Computed values

With r²SCAN+rVV10, we obtain for melt-quenched amorphous germanium-arsenic-tellurium (33 at.% Ge, 17 at.% As and 50 at.% Te) (remark: a learned potential made the glass; its conductivities tend to be high) a Cahill-Pohl minimum thermal conductivity at 300 K of 0.28 W/(m K), a Cahill-Pohl minimum thermal conductivity at high temperature of 0.29 W/(m K), a longitudinal speed of sound of 2.44 km/s and a transverse speed of sound of 1.34 km/s. Calculations on melt-quenched amorphous Zr18.4Ta7Al5.7Lu2.3O66.5 with r²SCAN+rVV10 (remark: a learned potential made the glass) yield a Cahill-Pohl minimum thermal conductivity at 300 K of 1.0 W/(m K), a Cahill-Pohl minimum thermal conductivity at high temperature of 1.1 W/(m K), a longitudinal speed of sound of 5.29 km/s and a transverse speed of sound of 2.81 km/s. With r²SCAN+rVV10, we obtain for amorphous Sn44In21Ga18Al17 oxide (remark: a learned potential made the glass) a Cahill-Pohl minimum thermal conductivity at 300 K of 1.0 W/(m K), a Cahill-Pohl minimum thermal conductivity at high temperature of 1.2 W/(m K), a longitudinal speed of sound of 5.53 km/s and a transverse speed of sound of 2.91 km/s. With r²SCAN+rVV10, we obtain for melt-quenched amorphous SiB4.375C7.125 (density 2.946 g/cm³) (remark: a learned potential made the glass; the glass is under strong stress) a Cahill-Pohl minimum thermal conductivity at 300 K of 1.9 W/(m K), a Cahill-Pohl minimum thermal conductivity at high temperature of 4.3 W/(m K), a longitudinal speed of sound of 13.4 km/s and a transverse speed of sound of 7.78 km/s. Calculations on amorphous Zr60Ta40 oxide with r²SCAN+rVV10 (remark: a learned potential made the glass) yield a Cahill-Pohl minimum thermal conductivity at 300 K of 0.95 W/(m K), a Cahill-Pohl minimum thermal conductivity at high temperature of 1.1 W/(m K), a longitudinal speed of sound of 5.05 km/s and a transverse speed of sound of 2.66 km/s. With r²SCAN+rVV10, we obtain for melt-quenched amorphous silicon-arsenic-tellurium-selenium (18 at.% Si, 19 at.% As, 18 at.% Te and 45 at.% Se) (remark: a learned potential made the glass; its conductivities tend to be high) a Cahill-Pohl minimum thermal conductivity at 300 K of 0.25 W/(m K), a Cahill-Pohl minimum thermal conductivity at high temperature of 0.26 W/(m K), a longitudinal speed of sound of 2.21 km/s and a transverse speed of sound of 1.21 km/s. With r²SCAN+rVV10, we obtain for melt-quenched amorphous Sn22.4In10.3Ga2.8O64.5 (remark: a learned potential made the glass) a Cahill-Pohl minimum thermal conductivity at 300 K of 0.96 W/(m K), a Cahill-Pohl minimum thermal conductivity at high temperature of 1.1 W/(m K), a longitudinal speed of sound of 5.25 km/s and a transverse speed of sound of 2.67 km/s. Calculations on non-crystalline Zn-Si-W-O (cation ratio Zn:Si:W = 58:30:12) with r²SCAN+rVV10 (remark: a learned potential made the glass) yield a Cahill-Pohl minimum thermal conductivity at 300 K of 0.87 W/(m K), a Cahill-Pohl minimum thermal conductivity at high temperature of 0.96 W/(m K), a longitudinal speed of sound of 4.67 km/s and a transverse speed of sound of 2.46 km/s. With r²SCAN+rVV10, we obtain for melt-quenched amorphous Si20.5Li13.7Ge6O59.8 (remark: a learned potential made the glass) a Cahill-Pohl minimum thermal conductivity at 300 K of 1.1 W/(m K), a Cahill-Pohl minimum thermal conductivity at high temperature of 1.2 W/(m K), a longitudinal speed of sound of 5.65 km/s and a transverse speed of sound of 3.23 km/s. Calculations on melt-quenched amorphous Si24.6Y14.4O41.5N19.5 with r²SCAN+rVV10 (remark: a learned potential made the glass) yield a Cahill-Pohl minimum thermal conductivity at 300 K of 1.1 W/(m K), a Cahill-Pohl minimum thermal conductivity at high temperature of 1.3 W/(m K), a longitudinal speed of sound of 6.25 km/s and a transverse speed of sound of 3.49 km/s. Calculations on amorphous Al61Mg31Si8 oxide with r²SCAN+rVV10 (remark: a learned potential made the glass) yield a Cahill-Pohl minimum thermal conductivity at 300 K of 1.4 W/(m K), a Cahill-Pohl minimum thermal conductivity at high temperature of 1.8 W/(m K), a longitudinal speed of sound of 7.45 km/s and a transverse speed of sound of 4.13 km/s. Calculations on melt-quenched amorphous Zr23La8.6Ta2.7O65.7 with r²SCAN+rVV10 (remark: a learned potential made the glass) yield a Cahill-Pohl minimum thermal conductivity at 300 K of 0.95 W/(m K), a Cahill-Pohl minimum thermal conductivity at high temperature of 1.1 W/(m K), a longitudinal speed of sound of 5.35 km/s and a transverse speed of sound of 2.80 km/s. Calculations on melt-quenched amorphous Ti28.8Sc3.4Zr1.7O66.1 with r²SCAN+rVV10 (remark: a learned potential made the glass) yield a Cahill-Pohl minimum thermal conductivity at 300 K of 1.2 W/(m K), a Cahill-Pohl minimum thermal conductivity at high temperature of 1.4 W/(m K), a longitudinal speed of sound of 6.49 km/s and a transverse speed of sound of 3.31 km/s. With r²SCAN+rVV10, we obtain for melt-quenched amorphous Si14.3Al11.1Ti6.8B3.6O64.2 (remark: a learned potential made the glass) a Cahill-Pohl minimum thermal conductivity at 300 K of 1.1 W/(m K), a Cahill-Pohl minimum thermal conductivity at high temperature of 1.3 W/(m K), a longitudinal speed of sound of 6.02 km/s and a transverse speed of sound of 3.47 km/s. With r²SCAN+rVV10, we obtain for amorphous Ti60Nb26Hf14 oxide (remark: a learned potential made the glass) a Cahill-Pohl minimum thermal conductivity at 300 K of 1.1 W/(m K), a Cahill-Pohl minimum thermal conductivity at high temperature of 1.2 W/(m K), a longitudinal speed of sound of 5.54 km/s and a transverse speed of sound of 2.95 km/s. Calculations on amorphous Zn54Ge30Sn16 oxide with r²SCAN+rVV10 (remark: a learned potential made the glass) yield a Cahill-Pohl minimum thermal conductivity at 300 K of 0.94 W/(m K), a Cahill-Pohl minimum thermal conductivity at high temperature of 1.1 W/(m K), a longitudinal speed of sound of 4.96 km/s and a transverse speed of sound of 2.58 km/s.